Computed values

Calculations on Bi impurity in ruthenium aluminide (Pm-3m) (chemical potentials bounded by the elemental phases or spontaneous vacancy formation, competing compounds not considered) with PBEsol on r²SCAN geometries (remark: the same calculation in r2SCAN missed its lab check; this route is in doubt) yield a Q (V_Al mechanism, equilibrium, Ru-rich, from the most stable site) of 5.43 eV and an equilibrium activation energy Q for diffusion via Al vacancies in the Al-rich limit, measured from its lowest-energy site of 8.06 eV.
With transition-state theory with Eckart tunneling on ωB97M-V//ωB97X-D3(BJ), we obtain for the metathesis reaction RhH(CO)4 + Ga(CH3)3 → Rh(CH3)(CO)4 + GaH(CH3)2 in the gas phase (remark: not checked against measurements; a far lower saddle may exist) a log10(k∞/cm³ molecule⁻¹ s⁻¹) at 100 °C of -39.7, a log10(k∞/cm³ molecule⁻¹ s⁻¹) at 200 °C of -34.5, a log10(k∞/cm³ molecule⁻¹ s⁻¹) at 300 °C of -31.0 and a log10(k∞/cm³ molecule⁻¹ s⁻¹) at 400 °C of -28.6.
With PBEsol, we obtain for diffusion of N along the coincidence interface between Cu(111) and Ti-terminated TiN(111) (4:3 heterointerface supercell, azimuthal angle 30°, misfit strain of -2.4% and -2.4% accommodated in TiN) (remark: the same calculation in r2SCAN missed its lab check; an idealized interface) a relative energy of substitutional N, referenced to the most stable N state there of 0.84 eV and an energy of N in the interstitial position above its ground-state configuration there of 0.00 eV.
Calculations on the aqueous cleavage of the In-As bond of InCl2(H2O)-AsH2 (a cluster model of InAs) by OH⁻ (3 further explicit waters, etchant at 1 mol/L, hydrolysis) with ωB97M-V/SMD//B3LYP-D4 (remark: this method missed its lab check; in ωB97M-V/SMD it lies below a neighboring minimum, so is no barrier from that side; includes the metal's uptake of water; the metal may hold too few waters) yield a ΔG‡(TS2) with respect to the separated reactants for In–As bond scission at 25 °C of 4.5 kJ/mol.
With r²SCAN+rVV10, we obtain for hexafluoroacetylacetone (enol) adsorbed on α-cristobalite SiO2(101) with 4.9 F per nm² (adsorbed without dissociation, 0.61/nm²) a shortest non-bonded adsorbate H to surface O distance of 2.49 Å and a largest change in d(C–F) from the free to the adsorbed molecule of 0.023 Å.
Calculations on Al diffusion along the Σ13 (31-40)[0001] symmetric tilt grain boundary in hcp Ru with r2SCAN (remark: this method missed its lab check) yield a sum of migration energy along [0001] and any defect formation energy of 2.76 eV, a sum of migration energy along [5-720] and any defect formation energy of 2.90 eV, an activation energy in the easiest direction minus the bulk value of -1.99 eV and an activation energy in the easiest direction minus the bulk value, plus the segregation energy of -2.73 eV.
Calculations on an O atom (bonded to 3 Ga; 3.88 Å from the defect) at interstitial H (charge -1; as H on metal; nearest metals Zn at 1.8 Å, In at 2.0 Å, Zn at 2.6 Å, Ga at 2.8 Å and Ga at 2.9 Å) in amorphous In-Ga-Zn oxide (In:Ga:Zn = 1:3:2) with r2SCAN (remark: such values missed their lab check; a learned potential made the glass; usually not the lowest form at this charge) yield a C_Q (e²qQ/h) of ¹⁷O of 4.98 MHz and a ηQ of 0.46.
With r2SCAN, we obtain for O at a vacancy of Au near Au on Al's site in AuAl (P21/m) (replacing one 2e Al atom whose nearest neighbor is Au at 2.59 Å, cell with β = 92°) a defect relaxation volume (240-site supercell) of -1.4 Å³, a shortest defect–Al distance of 1.80 Å and a Bader charge on the O point-defect atom of -1.80 e.